DFT results

1T-HfSe2 [#164], temperature: 600, bands: hse06, carriers: holes, doping: 19 by strained cells' levels (r²SCAN, without spin-orbit coupling) → hole deformation potential Ξ_h 2.5 eV
InSnTe2 [#166] by isotropic Eliashberg theory in PBEsol → T_c (isotropic Migdal–Eliashberg) 3.3 K
Sr3Ge2O7 [I4/mmm] by DFT-HSE06 → computed minimum direct energy gap 4.00 eV, computed E_g^SOC 3.44 eV, mass density 5.95 g/cm3, energy above the convex hull of competing phases 101 meV per atom
Rh7Sn3H2 [Cmmm] by DFT-r2SCAN → mass density 11.28 g/cm3, energy above the convex hull of competing phases 28 meV per atom, cohesive energy per atom 4.68 eV per atom, DOS(E_F) 0.53 per eV per atom
Nb7B4C4 [#71] by DFT-r2SCAN → ρ_ph(300 K) along the best-conducting direction (r2SCAN, SOC-corrected where applicable) 20.68 uOhm cm
ordered BeTe0.5S0.5 [#122] by PBEsol, with HSE06's band energies → relative contribution of acoustic phonons to the resistivity for conduction electrons, to the nearest 5 per cent 15 %, momentum relaxation time τ_m of electrons 110 fs, best-axis electron mobility from a full-matrix-element calculation 650 cm² V⁻¹ s⁻¹, n-type Seebeck coefficient magnitude predicted by that model for 10¹⁸ carriers/cm³ 380 μV/K, n-type density-of-states effective mass from HSE06 bands 0.48 m_e, ρ_acoustic/ρ_total for holes, to the nearest 5% 10 %
In2Te2S [Imm2] by DFT-r2SCAN → clamped-ion permittivity ε_∞ computed with the r2SCAN functional 7.79
Cu2ZnBr4 [#111] by DFT-HSE06 → computed minimum direct energy gap 2.77 eV, mass density 4.62 g/cm3, energy above the convex hull of competing phases 5 meV per atom
Sc2Mo3O12 [Pbcn] by DFT-r2SCAN → average volume per atom 18.2 Å³/atom
Sr3Bi2O [Cmcm] by DFT-r2SCAN → mass density 6.20 g/cm3, energy above the convex hull of competing phases 35 meV per atom, cohesive energy per atom 3.77 eV per atom, DOS(E_F) 0.15 per eV per atom
Ti4MoN4(001) surface [#87] by DFT-r2SCAN → surface formation energy 1.76 J m⁻²
In7AlP8 [F-43m] by an optimally tuned hybrid (PBE-based) → tuned short-range exact-exchange admixture 23.3 %, Wannier function spread (tuning orbital) 3.67 Å²
perovskite LaRhO3, no spin by DFT-r2SCAN → shear elastic modulus 63.5 GPa, Young's modulus 171 GPa
ZrMn6Si6 [#191] by DFT-r2SCAN → largest atomic magnetic moment 2.22 μB, net magnetization 0.00 T, modulus of the electron spin polarization P(E_F) 0.00 %, lowest energy among non-FM spin configurations, referenced to FM -21 meV per magnetic atom
Rb2OsO5(100) surface [#107] by DFT-r2SCAN (remark: perhaps lowered by a distortion) → surface formation energy 0.19 J m⁻²
stannite Cu2ZnSiTe4 [#121] by Boltzmann equation in r²SCAN+rVV10 → proportion of κ_L due to wave-like phonon tunnelling at 300 K (Boltzmann equation, r2SCAN) 1.10 %, κ_L anisotropy (max/min) at 300 K from the r²SCAN phonon BTE 1.24, minimum principal component of κ_ph(300 K) from the BTE at the r²SCAN level 8.02 W/mK, mean relative spectral width of the phonon modes at 300 K from Boltzmann transport theory at the r²SCAN level 1.06 %, average lattice thermal conductivity at 300 K from the Boltzmann transport equation with r2SCAN 9.29 W/mK
Y5Te4I [I4/m] by r²SCAN+rVV10 → formation energy from the elements -1.40 eV per atom
Sc3Hf2Pb3 [P63/mcm] by the bands' velocities (r²SCAN, with PBEsol's spin-orbit correction) → unscreened free-carrier plasma energy (r2SCAN meta-GGA, any SOC correction included) 2.70 eV
BaSr2Y2Cu2PtO10 [#12] by r²SCAN+U → largest atomic magnetic moment 0.64 μB, net magnetization 0.00 T, lowest energy among non-FM spin configurations, referenced to FM -3 meV per magnetic atom
ordered TiIn0.8Al0.2 [#123] by DFT-r2SCAN → charge-current spin polarization P_j (majority spin positive) 0.00 %, lowest plasma frequency ω_p along any direction 1.60 eV, ω_p (maximum over directions) 3.28 eV, bulk resistivity times mean free path, ρ_0λ 21.1 10⁻¹⁶ Ω m², (ρλ)_min (best transport axis) 15.3 10⁻¹⁶ Ω m², resistivity times electron mean free path along the axis where the product is largest 84.9 10⁻¹⁶ Ω m²
Rb2SbF5 [#63] by DFT-HSE06 → net spin moment 0.00 μB/atom
Al4GeSb2Te [#121], temperature: 300, mass of: Ge, mass: 118.7 by Boltzmann equation in r²SCAN+rVV10, with Ge's mass set to 118.7 → orientation-averaged phonon thermal conductivity at 300 K from the Boltzmann transport equation using r²SCAN and a modified mass for one element 28.57 W/mK, lattice thermal conductivity along the most conductive direction at 300 K (BTE, r2SCAN, atomic mass of one element changed) 29.27 W/mK, κ_lat along the lowest-conductivity axis (T = 300 K, BTE, r²SCAN, mass of one atomic species changed) 27.17 W/mK, κ_L,max/κ_L,min at 300 K (r²SCAN, BTE, mass of one element modified) 1.08, isotopically pure average lattice thermal conductivity at 300 K (r2SCAN, BTE, one element's mass changed) 30.75 W/mK, r²SCAN BTE mode-averaged phonon linewidth normalized by frequency at 300 K with mass substitution on one element 0.40 %
MgCd2S3 [#36] by DFT-r2SCAN → lattice thermal conductivity along the most conductive direction at 300 K (BTE, r2SCAN) 7.38 W/mK
K2NiF4-type Ba2PbO4 by DFT-r2SCAN → mass density 7.29 g/cm3, energy above the convex hull of competing phases -23 meV per atom, cohesive energy per atom 4.82 eV per atom [observed: density 7.34 g/cm³ (tetragonal)]